Calculated properties

trigonal As3BGa2 (space group P3m1, no. 156), at p = 1.5 GPa by HSE06 => calculated min. direct gap 0.886 eV
tetragonal ordered In0.5Al0.5Sb (space group P-4m2, no. 115), at p = 8 GPa by HSE06@PBE => calculated min. direct gap 1.706 eV
rhombohedral AlInPSb (space group R3m, no. 160), (0001) in-plane biaxial strain of +1% by LDA (remark: doubtful: the gap is so narrow that the bands may be crossed or inverted) => calculated min. direct gap 0.122 eV
rhombohedral CsO6S2 (space group R-3m, no. 166) by HSEsol => calculated min. direct gap 1.779 eV
tetragonal Al2BaO6Zr (space group P4/mmm, no. 123) by HSE06@PBE => calculated min. direct gap 4.081 eV
tetragonal La2PbS4 (space group I-42d, no. 122), -3% uniaxial deformation along [110] by vdW-DF => calculated min. direct gap 2.245 eV
trigonal ordered Ga0.5Al0.5N (space group P3m1, no. 156), (0001) in-plane biaxial strain of +2.4% by HSE06@PBE => calculated min. direct gap 3.596 eV
monoclinic Al2BInN4 (space group Pm, no. 6) by PBEsol => calculated min. direct gap 1.964 eV